DFT results

We ran DFT-r2SCAN on Ti substituting for Si at the metastable form of the coincidence interface of C54 TiSi2(001) with N-terminated TiN(111) (substituting for Si 0.7 Å from the interface plane, one antisite atom per 1.38 nm², matched at 7:19 surface cells, rotated by 4.2°, TiN strained by -3.1% and -3.6%, with a the shortest axis and c the longest) (remark: not checked against measurements; an idealized interface, with no sites tried inside the TiN; the clean interface may be only metastable) and found that its segregation energy from a substitutional site in bulk TiSi2 (negative if bound) is -2.79 eV.
When the reaction Ru(C6H6)(chd)* → Ru(C6H6)* + chd* on Al-terminated RuAl(100) (chd: 1,3-cyclohexadiene) is calculated with RPBE//rev-vdW-DF2 (remark: a lower path, on which other bonds change too, may exist; a much lower path may exist; no saddle, and the path may rise further), the energy of the proposed path's top relative to the gas-phase reactant is 3.99 eV.
We ran r2SCAN + a Boltzmann size-effect model on theta-Ga2Cu in P4/mmm ((111) surface orientation, in-plane transport direction orthogonal to [1-10], no grain boundaries, purely diffuse surface scattering) (remark: not checked against measurements; its bulk resistivity comes from a calculation that missed its lab check) and found that its thin-film resistivity at 295 K (5 nm thick) is 21.4 μΩ cm, its thin-film resistivity at 295 K (10 nm thick) is 15.4 μΩ cm and its thin-film resistivity at 295 K (20 nm thick) is 12.2 μΩ cm.
We ran transition-state theory on r2SCAN+rVV10 on the etch step *RhCl2 + *Cl → RhCl3(g) (the Rh is an adatom, and takes Cl from the terrace) on Rh(111) with 1.0 Cl per nm² on its terrace (0.99 nm² cell) (remark: not checked against measurements; a higher saddle may lie on the way; r2SCAN+rVV10's magnetism here may be an artefact; the products lie above the transition state) and found that its log10 of the rate constant of crossing the barrier in s⁻¹ (25 °C) is 5.6, its log10 of the rate constant of crossing the barrier in s⁻¹ (250 °C) is 8.7 and its log10 of the rate constant of crossing the barrier in s⁻¹ (600 °C) is 10.3.
We ran HSE06-D3(BJ)//r2SCAN+rVV10 on the etch step *GaF3 + HF(g) → *GaF3-F + H (on 1 O) (HF splitting its H-F bond) on fluorinated β-Ga2O3(010), with 2.9 terminal F and 8.7 bridging F per nm² (cell area 1.37 nm²) (remark: not checked against measurements; the surface is metastable, as it has a lower form) and found that its adsorption energy before reaction (negative if bound) is -1.18 eV and its reaction energy (from the separated reactants to the product) is -0.79 eV.
When the reaction CoCp2 → C10H9Co* + H* (by C-H scission; CoCp2 = bis(cyclopentadienyl)cobalt) on bare Co(0001) (0.84 nm² cell) is calculated with rev-vdW-DF2//r2SCAN+rVV10 (remark: not checked against measurements), the reaction energy (from the separated reactants to the adsorbed products) is -1.80 eV.
When manganese on a lattice site in diamond cubic silicon (total magnetic moment 4 μB for q = -1 and 5 μB for q = -2) is calculated with HISS (remark: such values missed their lab check), the relaxation energy (charge -1, from the geometry of charge -2) is 0.11 eV, the Huang Rhys factor (charge -1, from the geometry of charge -2) is 5.0, the effective phonon energy (charge -1, along the -1/-2 configuration coordinate) is 23 meV, the relaxation energy (charge -2, from the geometry of charge -1) is 0.11 eV, the Huang Rhys factor (charge -2, from the geometry of charge -1) is 4.8 and the effective phonon energy (charge -2, along the -1/-2 configuration coordinate) is 24 meV.
We ran ωB97M-V/SMD//B3LYP-D4 with 12 explicit outer waters on the complexation reaction [SbF3(H2O)2] + F⁻ ⇌ [SbF4(H2O)]⁻ + H2O in aqueous solution (remark: this method missed its lab check; the method's mean absolute error on like measurements is 1.8 log units) and found that its log10 of the binding constant at 25 °C is 2.8 and its standard Gibbs energy of reaction at 25 °C is -16.1 kJ/mol.
We ran r2SCAN+rVV10 on the reaction Si-C + H2O → Si-OH + H-C of one molecule with one Si-C bond in amorphous hydrogenated silicon carbonitride (a-SiCN:H) containing 21 at.% hydrogen (Si46N32C26H28 model) (minimum over the sampled bonds of this type) (remark: this method missed its lab check on reaction energies; the glass is a bond-switching model; this glass's gap and easiest reactions may be those of defects) and found that its reaction energy (from the free gas and the empty glass, negative if favourable) is -1.85 eV.
When a Zn atom (bonded to 4 O at 1.92 to 1.99 Å) in amorphous In-Ga-Zn oxide (In:Ga:Zn = 4:2:3) (defect-free, quenched sample 4) is calculated with DFT-r2SCAN (remark: such values missed their lab check; a learned potential made the glass), the quadrupole coupling C_Q of ⁶⁷Zn is 28.6 MHz and the field-gradient asymmetry η is 0.20.
We ran transition-state theory on HSE06-D3(BJ)//r2SCAN+rVV10 on MoCl5 adsorbed on a full inhibitor layer of HCOOH (bound by HCOOH + NH2* → CHO2* + NH3; 4.3 per nm²) on a-Si3N4 surface bearing 4.3 NH2 groups and 4.3 NH groups per nm² (surface cell area 1.16 nm²) (remark: not checked against measurements; one patch of a glass that a learned potential made; the slab has a lower form; with estimated vibrations) and found that its Arrhenius activation energy of molecular desorption (400 °C) is 1.16 eV, its log10 of the rate constant of molecular desorption in s⁻¹ (250 °C) is 6.4, its log10 of the rate constant of molecular desorption in s⁻¹ (400 °C) is 9.0 and its log10 of the rate constant of molecular desorption in s⁻¹ (550 °C) is 10.5.
When gaseous CH3Br (name: bromomethane) is calculated with ωB97M-V//ωB97X-D3(BJ), the vertical ionization energy is 10.39 eV and the adiabatic ionization energy is 10.29 eV.
We ran harmonic transition-state theory on r2SCAN+rVV10//rev-vdW-DF2 on the reaction TiCpNCl2* → TiNCl2* + (Cp)* on N/Ti-terminated TiN(100) (remark: the same calculation in rev-vdW-DF2 missed its lab check on barriers) and found that its log10 of the forward rate constant in s⁻¹ (200 °C) is -7.2, its log10 of the forward rate constant in s⁻¹ (300 °C) is -3.7, its log10 of the forward rate constant in s⁻¹ (400 °C) is -1.3 and its log10 of the backward rate constant in s⁻¹ (300 °C, per site at unit coverages) is -5.5.
When Ge on Ga's site in wurtzite GaN in P63mc (charge +1, no free-carrier scattering, averaged over directions) is calculated with HSE06 (partly with r2SCAN force constants) + T-matrix and Boltzmann transport (remark: the same calculation in r2SCAN missed its lab check on dopants that give free carriers; the defect's scattering is probably a little low), the lattice thermal conductivity at 300 K (1e17 defects/cm³) is 239 W/(m K), the lattice thermal conductivity at 300 K (1e18 defects/cm³) is 238 W/(m K), the lattice thermal conductivity at 300 K (1e19 defects/cm³) is 235 W/(m K), the lattice thermal conductivity at 300 K (1e20 defects/cm³) is 212 W/(m K) and the lattice thermal conductivity at 300 K (1e21 defects/cm³) is 145 W/(m K).
We ran DFT-r2SCAN on Ge migration by the vacancy mechanism in W in Im-3m (path: the lowest for long-range travel, on W's site, paired with a vacancy of W) (remark: the same calculation in PBEsol missed its lab check) and found that its lowest principal value of the saddle's elastic dipole less the ground state's orientation average (positive if it expands the crystal) is -5.1 eV, its middle principal value of the saddle's elastic dipole less the ground state's orientation average (positive if it expands the crystal) is 3.5 eV and its highest principal value of the saddle's elastic dipole less the ground state's orientation average (positive if it expands the crystal) is 3.9 eV.
When wz-AlN:Li,Ta with 16.7% Li and 16.7% Ta as percentages of all cation sites (no applied stress, one SQS realization with cell contents Al32Li8Ta8N48) is calculated with DFT-r2SCAN (remark: not checked against measurements), the lattice constant a is 3.222 Å and the lattice constant c is 4.868 Å.
We ran DFT-PBEsol on hydrogen diffusing interstitially in body-centered cubic molybdenum (path: the lowest for long-range travel) (remark: this method missed its lab check) and found that its migration volume (positive if pressure raises the barrier) is 0.1 Å³, its slope of the migration barrier with tensile biaxial strain in the (110) plane (minimum over orientations) is -50 meV/%, its slope of the migration barrier with tensile biaxial strain in the (110) plane (maximum over orientations) is 12 meV/%, its slope of the migration barrier with tensile strain under uniaxial stress along [100] (minimum over orientations) is -36 meV/% and its slope of the migration barrier with tensile strain under uniaxial stress along [100] (maximum over orientations) is 17 meV/%.
When indium incorporated on the carbon sublattice in 4H-silicon carbide in P63mc (4H, C(h) site, charge state +1, 2 unpaired electrons) is calculated with DFT-r2SCAN, the distance from In to Si (the nearest Si) is 2.28 Å, the stretching force constant between In and Si (the nearest Si) is 16.9 eV/Å², the distance from In to Si (the 2nd to 4th nearest Si) is 2.33 Å and the stretching force constant between In and Si (the 2nd to 4th nearest Si) is 12.2 eV/Å².
When a Zn atom (bonded to 4 O; 3.62 Å from the defect) at an O vacancy (charge 0; the missing O was bonded to 4 Zn; nearest metals Zn at 1.5 Å, Zn at 1.9 Å, Zn at 2.2 Å, Zn at 2.3 Å and Zn at 3.3 Å) in non-crystalline In-Zn oxide of metal composition In:Zn = 1:3 is calculated with DFT-r2SCAN (remark: not checked against measurements; a learned potential made the glass; includes a lasting rearrangement of the glass; with the core hole its sign may differ), the initial-state Zn 1s binding-energy shift (relative to its element's mean in the defect-free film) is 0.00 eV and the initial-state Zn 1s binding-energy shift (relative to the same atom without the defect) is 0.03 eV.
When the etch reaction InF3(s) + 2 H(Me2amd)(g) → InF(Me2amd)2(g) + 2 HF(g) (Me2amd = N,N'-dimethylacetamidinate) of InF3(s) in R-3c is calculated with rev-vdW-DF2//r2SCAN+rVV10 (remark: only r2SCAN+rVV10 has a lab check's verdict), the overall reaction energy per atom removed is 2.20 eV.
When intact In–O bond near the amorphous Al2O3/amorphous InGaZnO4 interface (3.3 Å into the amorphous InGaZnO4 from interface 2, total charge 0, reaction: In-O + HF → In-F + H-O) is calculated with DFT-r2SCAN (remark: one path at one site in one model; the start was held apart, and is no minimum; the start is hardly a minimum; the path dips below its start; not checked against measurements), the energy of the initial state relative to the neutral site alone and HF in the gas is -0.11 eV.
We ran scalar-relativistic r2SCAN on a two-atom system of uncharged Co and I in free space (zero of energy at infinitely separated atoms, lowest electronic state obtained) (remark: not checked against measurements) and found that its interaction energy (0.7 Å apart) is 665.3 eV, its interaction energy (0.8 Å apart) is 409.5 eV and its interaction energy (0.9 Å apart) is 255.1 eV.
We ran scalar-relativistic Hartree-Fock on an isolated pair of neutral Ge and Sb atoms (lowest electronic state found, relative to the separate atoms) (remark: not checked against measurements) and found that its interaction energy (1.3 Å apart) is 49.39 eV, its interaction energy (1.4 Å apart) is 32.72 eV, its interaction energy (1.5 Å apart) is 21.58 eV, its interaction energy (1.6 Å apart) is 14.02 eV, its interaction energy (1.8 Å apart) is 5.388 eV and its interaction energy (2 Å apart) is 1.621 eV.
We ran DD-r2SCAN + one-dimensional multiphonon theory with HSE06 coupling on interstitial oxygen in sapphire (aluminum oxide) (total magnetic moment 1 μB for q = -1 and 0 μB for q = -2) (remark: one charge is never the lowest (negative U); other routes probably dominate; depends on where the coupling is taken; such values missed their lab check badly, and real capture can be far faster) and found that its direct multiphonon capture cross-section at 300 K (electron capture at charge -1) is 1.4e-24 cm².